{"formula": "SiGe2N4", "sg": "No. 160", "xc": "GGA-PBEsol", "theoretical bandgap energy [eV]": 1.80}
{"formula": "Mo2Ti2SeTe7", "sg": "No. 156", "case": "(0001) in-plane biaxial strain of -1.6%", "xc": "rev-vdW-DF2", "electronic density of states near the Fermi level (within about 0.4 eV) [states/eV per atom]": 0.524, "strain-induced change in total energy [meV per atom]": 4.923, "direction-averaged in-plane stress σip (positive for tension) [GPa]": -1.815}
{"formula": "SnZn4SiO8", "sg": "No. 216", "xc": "rigid-ion Morse (force field)", "polycrystalline longitudinal sound velocity [km s⁻¹]": 6.061, "transverse elastic wave velocity in the polycrystal [km s⁻¹]": 2.918, "elastic-constant Debye temperature TD [K]": 446.4}
{"formula": "wurtzite cadmium(II) sulfide", "case": "strained +2.25% in shear between [11-20] and [0001]", "xc": "GGA-PBE", "lowest Γ-point phonon frequency excluding acoustic modes (imaginary reported as negative) [1/cm]": 44.31}
{"formula": "Co3PtNi8", "sg": "C2/m", "xc": "GGA-PBEsol", "ρ [g cm⁻³]": 10.71, "⟨dNN⟩ [Å]": 2.451, "unit cell dimension a [Å]": 8.628, "unit-cell parameter b [Å]": 4.974, "unit cell dimension c [Å]": 6.078, "β angle of the conventional unit cell [degrees]": 90.11}
{"formula": "intermetallic ThPt5", "sg": "No. 191", "xc": "optB86b-vdW", "remark": "doubtful: it includes the strain energy of another functional's geometry", "ΔHf [eV per atom]": -0.79}
{"formula": "Ga2In2SeTe3", "sg": "No. 25", "xc": "GGA-PBE", "electronic density of states near the Fermi level (within about 0.2 eV) [states/eV per atom]": 0.419}
{"formula": "PbIn2ZrO6 (lead indium zirconium oxide)", "sg": "No. 155", "xc": "r2SCAN meta-GGA", "ρ [g cm⁻³]": 7.629, "⟨dNN⟩ [Å]": 2.090, "unit cell dimension a [Å]": 5.794, "unit cell dimension c [Å]": 14.02, "mean distance between the indium site and the 6 closest atoms [Å]": 2.166}